Q: What does DFT (r2SCAN) give for W2AcKO8 (#12)?
A: The mean atoms-in-molecules (AIM) charge on K is 0.89 e, the mean atoms-in-molecules (AIM) charge on Ac is 2.42 e, the mean atoms-in-molecules (AIM) charge on W is 3.07 e and the mean atoms-in-molecules (AIM) charge on O is -1.18 e.

Task: estimate the DFT (r2SCAN) result for ordered Sr0.375Ca0.625 (#99).
Answer: mean atoms-in-molecules (AIM) charge on Sr 0.70 e and mean atoms-in-molecules (AIM) charge on Ca -0.42 e

Q: What does r2SCAN+rVV10 give for SrPb2(BO3)2 (P-3)?
A: The mean atoms-in-molecules (AIM) charge on Sr is 1.69 e, the mean atoms-in-molecules (AIM) charge on Pb is 1.29 e, the mean atoms-in-molecules (AIM) charge on B is 2.40 e and the mean atoms-in-molecules (AIM) charge on O is -1.51 e.

Q: What does DFT (r2SCAN) give for La3Ca3Ge4 (#38)?
A: The mean atoms-in-molecules (AIM) charge on Ca is 1.26 e, the mean atoms-in-molecules (AIM) charge on La is 0.98 e and the mean atoms-in-molecules (AIM) charge on Ge is -1.68 e.

Task: estimate the DFT (r2SCAN) result for NbCaO4 (#2).
Answer: mean atoms-in-molecules (AIM) charge on Ca 1.65 e, mean atoms-in-molecules (AIM) charge on Nb 2.80 e and mean atoms-in-molecules (AIM) charge on O -1.11 e

Task: estimate the DFT (r2SCAN) result for Al2ZnSe3S (#1).
Answer: mean atoms-in-molecules (AIM) charge on Zn 0.87 e, mean atoms-in-molecules (AIM) charge on Al 2.26 e, mean atoms-in-molecules (AIM) charge on Se -1.32 e and mean atoms-in-molecules (AIM) charge on S -1.43 e

Task: estimate the DFT (r2SCAN) result for Sc4Rh5In (P4/mmm).
Answer: mean atoms-in-molecules (AIM) charge on Sc 1.58 e, mean atoms-in-molecules (AIM) charge on Rh -1.37 e and mean atoms-in-molecules (AIM) charge on In 0.56 e

Q: What does DFT (r2SCAN) give for Zr3Y4O12 (#2)?
A: The mean atoms-in-molecules (AIM) charge on Y is 2.24 e, the mean atoms-in-molecules (AIM) charge on Zr is 2.67 e and the mean atoms-in-molecules (AIM) charge on O is -1.41 e.

Q: What does r2SCAN+rVV10 give for InGeF5 (#12)?
A: The mean atoms-in-molecules (AIM) charge on In is 2.22 e, the mean atoms-in-molecules (AIM) charge on Ge is 1.60 e and the mean atoms-in-molecules (AIM) charge on F is -0.76 e.

Task: estimate the r2SCAN+rVV10 result for LuAgCs2Br6 (#225).
Answer: mean atoms-in-molecules (AIM) charge on Cs 0.87 e, mean atoms-in-molecules (AIM) charge on Ag 0.57 e, mean atoms-in-molecules (AIM) charge on Lu 2.02 e and mean atoms-in-molecules (AIM) charge on Br -0.72 e

Q: What does DFT (r2SCAN) give for Ga3Ag2Sr (#63)?
A: The mean atoms-in-molecules (AIM) charge on Sr is 1.39 e, the mean atoms-in-molecules (AIM) charge on Ag is -0.44 e and the mean atoms-in-molecules (AIM) charge on Ga is -0.17 e.

Q: What does DFT (r2SCAN) give for Al7Rh4La3 (#12)?
A: The mean atoms-in-molecules (AIM) charge on La is 1.38 e, the mean atoms-in-molecules (AIM) charge on Rh is -2.74 e and the mean atoms-in-molecules (AIM) charge on Al is 0.97 e.

Q: What does DFT (r2SCAN) give for PdZrHf (#107)?
A: The mean atoms-in-molecules (AIM) charge on Pd is -1.52 e.

Task: estimate the r2SCAN+rVV10 result for Bi2PdSr4Sb2 (#12).
Answer: mean atoms-in-molecules (AIM) charge on Sr 1.38 e, mean atoms-in-molecules (AIM) charge on Pd -0.95 e, mean atoms-in-molecules (AIM) charge on Bi -0.86 e and mean atoms-in-molecules (AIM) charge on Sb -1.42 e

Q: What does DFT (r2SCAN) give for CaY4S6 (Cmcm)?
A: The mean atoms-in-molecules (AIM) charge on Ca is 1.56 e, the mean atoms-in-molecules (AIM) charge on Y is 1.88 e and the mean atoms-in-molecules (AIM) charge on S is -1.51 e.

Q: What does DFT (r2SCAN) give for Ga6Ni5 (#71)?
A: The mean atoms-in-molecules (AIM) charge on Ni is -0.38 e and the mean atoms-in-molecules (AIM) charge on Ga is 0.32 e.

Q: What does r2SCAN+rVV10 give for Bi6IrRh (#2)?
A: The mean atoms-in-molecules (AIM) charge on Rh is -0.54 e, the mean atoms-in-molecules (AIM) charge on Ir is -0.82 e and the mean atoms-in-molecules (AIM) charge on Bi is 0.23 e.

Task: estimate the DFT (r2SCAN) result for Hf3In (I4/mmm).
Answer: mean atoms-in-molecules (AIM) charge on Hf 0.41 e and mean atoms-in-molecules (AIM) charge on In -1.24 e

Q: What does DFT (r2SCAN) give for Cs2Mo3O12Se (#173)?
A: The mean atoms-in-molecules (AIM) charge on Cs is 0.92 e, the mean atoms-in-molecules (AIM) charge on Mo is 2.83 e, the mean atoms-in-molecules (AIM) charge on Se is 2.10 e and the mean atoms-in-molecules (AIM) charge on O is -1.04 e.

Q: What does DFT (r2SCAN) give for GaIn2Au4Ba2 (#139)?
A: The mean atoms-in-molecules (AIM) charge on Ba is 1.34 e, the mean atoms-in-molecules (AIM) charge on Au is -0.88 e, the mean atoms-in-molecules (AIM) charge on In is 0.23 e and the mean atoms-in-molecules (AIM) charge on Ga is 0.39 e.

Task: estimate the r2SCAN+U result for CuSO4·H2O (P-1).
Answer: mean atoms-in-molecules (AIM) charge on Cu 1.37 e, mean atoms-in-molecules (AIM) charge on H 0.65 e, mean atoms-in-molecules (AIM) charge on S 4.09 e and mean atoms-in-molecules (AIM) charge on O -1.35 e

Task: estimate the DFT (r2SCAN) result for ZnAu4Mg2Ge (#166).
Answer: mean atoms-in-molecules (AIM) charge on Mg 1.65 e, mean atoms-in-molecules (AIM) charge on Au -1.00 e, mean atoms-in-molecules (AIM) charge on Zn 0.54 e and mean atoms-in-molecules (AIM) charge on Ge 0.16 e

Task: estimate the DFT (r2SCAN) result for Sr5PbO6 (C2/m).
Answer: mean atoms-in-molecules (AIM) charge on Sr 1.54 e, mean atoms-in-molecules (AIM) charge on Pb 1.13 e and mean atoms-in-molecules (AIM) charge on O -1.47 e

Q: What does DFT (r2SCAN) give for ZnAuNi (#8)?
A: The mean atoms-in-molecules (AIM) charge on Ni is 0.03 e, the mean atoms-in-molecules (AIM) charge on Au is -0.50 e and the mean atoms-in-molecules (AIM) charge on Zn is 0.47 e.

Q: What does r2SCAN+rVV10 give for SnCa2Sb4 (#115)?
A: The mean atoms-in-molecules (AIM) charge on Ca is 1.40 e, the mean atoms-in-molecules (AIM) charge on Sn is 0.23 e and the mean atoms-in-molecules (AIM) charge on Sb is -0.76 e.

Task: estimate the DFT (r2SCAN) result for AuPt2Zr2 (#127).
Answer: mean atoms-in-molecules (AIM) charge on Zr 1.85 e, mean atoms-in-molecules (AIM) charge on Pt -1.49 e and mean atoms-in-molecules (AIM) charge on Au -0.74 e

Q: What does DFT (r2SCAN) give for AlAgPd4 (#123)?
A: The mean atoms-in-molecules (AIM) charge on Pd is -0.54 e, the mean atoms-in-molecules (AIM) charge on Ag is 0.13 e and the mean atoms-in-molecules (AIM) charge on Al is 2.05 e.

Q: What does r2SCAN+rVV10 give for TaRb3Te2S2 (#42)?
A: The mean atoms-in-molecules (AIM) charge on Rb is 0.81 e, the mean atoms-in-molecules (AIM) charge on Ta is 1.82 e, the mean atoms-in-molecules (AIM) charge on Te is -1.04 e and the mean atoms-in-molecules (AIM) charge on S is -1.07 e.

Task: estimate the DFT (r2SCAN) result for Ba2ZnIn3Sn4 (P-4m2).
Answer: mean atoms-in-molecules (AIM) charge on Ba 1.32 e, mean atoms-in-molecules (AIM) charge on Zn -0.10 e, mean atoms-in-molecules (AIM) charge on In -0.09 e and mean atoms-in-molecules (AIM) charge on Sn -0.56 e

Task: estimate the DFT (r2SCAN) result for SmLiO2 (#14).
Answer: mean atoms-in-molecules (AIM) charge on Li 0.88 e, mean atoms-in-molecules (AIM) charge on Sm 2.12 e and mean atoms-in-molecules (AIM) charge on O -1.50 e

Task: estimate the DFT (r2SCAN) result for NiZr6As2 (#189).
Answer: mean atoms-in-molecules (AIM) charge on Zr 0.97 e, mean atoms-in-molecules (AIM) charge on Ni -2.05 e and mean atoms-in-molecules (AIM) charge on As -1.88 e

Q: What does r2SCAN+rVV10 give for C28H16Cd2N4O8 (P-1)?
A: The mean atoms-in-molecules (AIM) charge on N is -1.34 e, the mean atoms-in-molecules (AIM) charge on H is 0.10 e, the mean atoms-in-molecules (AIM) charge on Cd is 1.37 e, the mean atoms-in-molecules (AIM) charge on C is 0.40 e and the mean atoms-in-molecules (AIM) charge on O is -1.25 e.